PBEsol run on F-decorated Σ9 (221)[11̄0] symmetric tilt grain boundary in fcc Ir, 1.13 solute atoms per nm² (remark: the same calculation in r2SCAN missed its lab check) finished: segregation energy from its most stable site in bulk Ir (negative if bound) (most stable site) = -1.73 eV